compound	system	theory	remark	density of atomic contacts across the interface between film-side N and electrode-side Mo [per nm²]	closest N(film)···Mo(electrode) contact [Å]	average length of interfacial contacts between N atoms of the film and Mo atoms of the electrode [Å]	density of atomic contacts across the interface between film-side Al and electrode-side Mo [per nm²]	closest Al(film)···Mo(electrode) contact [Å]	average length of interfacial contacts between Al atoms of the film and Mo atoms of the electrode [Å]
a shorted capacitor of wurtzite Al0.67Sc0.33N (0001) between Mo(110) electrodes	8 cation planes thick, ordered alloy with zigzag chains of the rarer cation, bcc Mo strained to fit the film, abrupt single-domain model, with 1 N removed and 1 O added for each outermost cation at its top interface, polarized toward the top interface, at the interface that the polarization points away from	r2SCAN+rVV10	not checked against measurements	19.3	2.07	2.33	13.3	2.66	2.92